With optB88-vdW//r2SCAN+rVV10, we obtain for an inhibitor layer of imidazole (bound by imidazole → C3H3N2* + H*, opening a bond of the surface) on amorphous Si3N4 with 4.3 NH2 and 4.3 NH per nm² (1.16 nm² cell) (remark: r2SCAN+rVV10 missed its lab check on layers' densities and losses; one more molecule would fit; one patch of a glass that a learned potential made; sensitive to the site; the slab has a lower form; this layer may not form) a saturation packing density, limited by available sites or by a loss of over 0.7 eV in energy gain relative to the first molecule of 1.7 molecules per nm².
Calculations on zinc-blende-type AlN alloyed with Sc at a cation fraction of 33.3% (stress-free, one quasi-random Al32Sc16N48 cell) with DFT (LDA) (remark: not checked against measurements) yield an energy relative to the wurtzite phase of 52.7 meV per formula unit.
With HSE06 ΔSCF on r2SCAN geometries, we obtain for an In atom (with a share of the trapped electrons; neighbours O at 2.07, 2.18, 2.27 and 2.62 Å; nearest metal In at 2.78 Å; 2.53 Å from the defect) at interstitial H (charge -1; as a hydroxyl; nearest metals Ga at 2.4 Å, In at 2.5 Å, Ga at 2.6 Å, In at 2.6 Å and In at 2.7 Å) in amorphous In-Ga oxide (In:Ga = 2:1) (remark: not checked against measurements; a learned potential made the glass; metals trap two of the electrons, and in HSE06 such forms are almost never as stable as charge +1; without the cell's charged background, about 0.2 eV higher per unit of positive charge) a ΔBE(In 3d) relative to the In mean in the defect-free film of -0.38 eV.
With DFT (r2SCAN), we obtain for C on O's site next to C on O's site in bixbyite In2O3 (Ia-3) (charge +4, C1 symmetry, local vibrational mode: the 3rd highest of 6 found about its light atoms) (remark: its lab check passed, but had no case like this; further local modes may be missing) a ¹²C→¹³C isotope shift of the harmonic frequency with both defect C atoms substituted of -12.7 1/cm.
With transition-state theory on rev-vdW-DF2//r2SCAN+rVV10, we obtain for the reaction O-[C6H11]* + Ru(EtCp)2 → O-Ru(EtCp)* + [C6H11]EtCp (Ru(EtCp)2 = bis(ethylcyclopentadienyl)ruthenium) at a full inhibitor layer of 3-hexyne (bound by hexyne + H* → C6H11*; 2.5 per nm²) on a-HfO2 (6.7 OH/nm²) (1.19 nm² cell, gas at 10 Pa) (remark: not checked against measurements; an unconfirmed saddle; one patch of a glass that a learned potential made; with estimated vibrations) a log10 of the first-order rate constant for reaction of the adsorbed species, in s⁻¹, at 250 °C of -22.4.
With optB88-vdW//rev-vdW-DF2, we obtain for β-PdCl2 (R-3) (remark: not checked against measurements; counts from a falsely ferromagnetic state of an element; has imaginary modes) a Δ_fH at T = 298 K, harmonic, referenced to Pd(s) + Cl2(g) at p(Cl2) = 1 bar of -0.653 eV atom⁻¹.
Calculations on tetragonal (P42/nmc) HfO2:Cd with Cd at a cation-site fraction of 9.38% and compensating V_O at an O-site fraction of 4.69% (stress-free, one quasi-random Hf29Cd3O61 cell) with hybrid DFT (HSE06) (remark: the same calculation in r2SCAN+rVV10 missed its lab check; the tetragonal cell is distorted, and is tetragonal only on average; linear only in small fields) yield a mean static dielectric constant at fixed strain of 35.1, a smallest principal component of the clamped static dielectric tensor of 24.7, an intermediate principal component of the static permittivity tensor (clamped) of 32.3 and a highest principal static relative permittivity at constant strain of 48.4.
Calculations on solid Al(iPr-guan)(NMe2)2 (molecular crystal, space group P21/c, 4 formula units per primitive cell) with rev-vdW-DF2 yield a ⟨Al–N⟩ of 1.875 Å, a shortest intermolecular d(H···H) of 2.27 Å, a shortest C···H contact between neighbouring molecules of 2.85 Å and a shortest intermolecular d(C···C) of 3.49 Å.
With optB88-vdW//rev-vdW-DF2, we obtain for the reaction Ru(CH2CHCHCH2)(PhEt)(g) + 2 N2H4(g) → Ru(s) + PhEt(g) + 4 HCN(g) + 5 H2(g) (PhEt: ethylbenzene) (remark: this method missed its lab check, putting depositions too far uphill) an electronic reaction energy ΔE_r of 3.01 eV, a reaction Gibbs energy at 200 °C with all gaseous species at partial pressures of 1 bar of -3.08 eV, a reaction Gibbs energy at 300 °C with all gaseous species at partial pressures of 1 bar of -4.07 eV and a reaction Gibbs energy at 400 °C with all gaseous species at partial pressures of 1 bar of -5.08 eV.
With LAK on r2SCAN geometries, we obtain for an In atom (bonded to 6 O at 2.15 to 2.32 Å) in amorphous InGaZnO4 with a low mass density of 5.53 g cm⁻³ (defect-free, quenched sample 4) (remark: such values missed their lab check, which had only other elements; a learned potential made the glass) a nuclear quadrupole interaction constant C_Q(¹¹⁵In) of 118 MHz.
Calculations on gaseous GaH3(NMe3) (name: trihydrido(trimethylamine)gallium) with PBE0-D3(BJ)//ωB97X-D3(BJ) (remark: not checked against measurements) yield an ionisation energy (vertical) of 9.54 eV and an adiabatic ionization potential of 8.53 eV.
With HISS, we obtain for the N_Ga defect in wurtzite GaN (net spin 0 μB at charge +2 and 1 μB at charge +1, in a metastable form at charge +1) (remark: a lower electronic state was found; such barriers missed their lab check, and real ones can be far lower) a classical electron-capture energy barrier from the crossing of the configuration-coordinate curves, initial charge +2 of 1.16 eV, a Marcus activation energy for electron capture by the defect in charge state +2 of 0.73 eV, a hole capture barrier E_b (classical, CCD, initial charge state q = +1) of 0.03 eV and a Marcus-theory energy barrier to hole capture, initial charge +1 of 0.02 eV.
Calculations on the gas-phase reaction e + GeCl3(OCH2CF3) → GeCl3 + OCH2CF3⁺ + 2e with rearrangement of the cation with PBE0-D3(BJ)//ωB97X-D3(BJ) (remark: not checked against measurements) yield a minimum energy thermochemically required for the reaction at 0 K of 11.36 eV.
With RPA@PBEsol//r2SCAN+rVV10, we obtain for acetic acid adsorbed on hydroxylated α-Al2O3(0001), with 15.3 bridging OH per nm² (coverage 0.73 per nm², intact) (remark: not checked against measurements) an energy of adsorption, negative when adsorption is favorable of -0.80 eV.
With PBE0-D3(BJ)//ωB97X-D3(BJ), we obtain for gaseous MoCl3(OiPr) (name: trichloro(isopropoxo)molybdenum) (remark: not checked against measurements) an ionisation energy (vertical) of 8.19 eV, an adiabatic ionization potential of 7.82 eV, a vertical electron affinity of 1.33 eV, an adiabatic electron affinity EA_ad of 2.25 eV and an anion vertical detachment energy of 3.13 eV.
Calculations on an O atom (bonded to 1 In and 2 Ga at 1.82 to 2.25 Å) in amorphous In-Ga-Zn-O (In:Ga:Zn = 1:3:2) (defect-free, quenched sample 1) with HSE06 on r2SCAN geometries (remark: such values missed their lab check; a learned potential made the glass) yield a C_Q (e²qQ/h) of ¹⁷O of 5.09 MHz.
With PBEsol on r2SCAN+rVV10 geometries, we obtain for a shorted capacitor of tetragonal (P4mm) PbTiO3 (001) between Cu(001) electrodes (17 cation planes thick, ending in PbO, fcc Cu strained to fit the film, abrupt single-domain model) (remark: not checked against measurements; the electrode is strained by up to 8.7%; a band edge is near the Fermi level in r2SCAN+rVV10, so carriers may spill into the film) an out-of-plane E-field in the film (negative if depolarizing) of -3.1 MV/cm.
With r2SCAN+rVV10, we obtain for Ga0.75Sc0.25N (wurtzite), Lu content 8.33% of cation sites (stress-free, one quasi-random Ga32Sc12Lu4N48 cell) (remark: not checked against measurements) an ε_⊥(0) relative to c at fixed strain of 10.63 and a clamped static relative permittivity along the c axis of 13.49.
Calculations on InP:C (F-43m, N_C = 6.1×10²⁰ cm⁻³, 3.12% of P sites) (periodic array of neutral dopants, at the undoped r2SCAN+rVV10 lattice, no spin-orbit coupling) with HSE06 on r2SCAN geometries (remark: not checked against measurements) yield a number of delocalised holes introduced per dopant of 1 and a calculated undoped host band gap of 1.397 eV.
With r2SCAN ΔSCF, we obtain for an O atom (neighbours In at 2.08 Å (which has 5 O), In at 2.20 Å (5 O), In at 2.27 Å (6 O)) in amorphous In-Ga-Zn-O (In:Ga:Zn = 10:1:1) (defect-free, quenched sample 1) (remark: not checked against measurements; a learned potential made the glass) a ΔBE(O 1s) relative to the O mean in the defect-free film of -0.18 eV.
Calculations on the fifth intermediate in the aqueous cleavage of the Si-N bond of Si(NH2)2F-NHSiH3 (a cluster model of silicon nitride) by acid hydrolysis with H3O⁺ (6 further explicit waters, etchant at 1 mol/L, associative path; at this point: adduct) with ωB97M-V/SMD//B3LYP-D4 yield a Si-N WBO (bond to leaving group) of 0.62, an IAO partial charge of the central Si of 1.80 e and an IAO partial charge of the leaving nitrogen atom of -1.16 e.
Calculations on a free-standing (101) film of 6 cation layers cut from tetragonal (P42/nmc) ZrO2 (indexed on a 3.6 × 3.6 × 5.2 Å cell, 1×2 cell, bare, doped with 2 Y for Zr and 1 O vacancy per 91 Å² cell, dopants in the outermost cation layer) with PBEsol on r2SCAN+rVV10 geometries (remark: the same calculation in r2SCAN+rVV10 missed its lab check) yield an energy of segregation from the film centre (negative if exothermic) of -0.772 eV per Y.
Calculations on interstitial H near the interface of amorphous HfO2 on amorphous InGa3Zn2O8 (0.9 Å into the amorphous InGa3Zn2O8 from interface 1, bonded to 1 O at charge +1, bonded to 1 O at charge -1) with DFT (r2SCAN) (remark: one site in one model; one charge is only metastable; includes a wider rearrangement of the stack; the H stays a proton, with its electrons on the stack's own atoms; the same calculation in HSE06 missed its lab check) yield an E(+1/0) − E_V, with E_V of amorphous InGa3Zn2O8 of 4.14 eV and an E(+1/-1) − E_V, with E_V of amorphous InGa3Zn2O8 of 3.02 eV.
With rev-vdW-DF2, we obtain for C2H5 adsorbed on Al/Co-terminated CoAl(110) (0.91 nm² cell) a φ (coverage 1.1 nm⁻²) of 4.50 eV, a layer-averaged Bader charge of the adsorbates at a surface density of 1.1 nm⁻² of -0.59 e, a φ (coverage 2.2 nm⁻²) of 4.11 eV, a layer-averaged Bader charge of the adsorbates at a surface density of 2.2 nm⁻² of -0.61 e, a φ (coverage 3.3 nm⁻²) of 3.85 eV and a layer-averaged Bader charge of the adsorbates at a surface density of 3.3 nm⁻² of -0.58 e.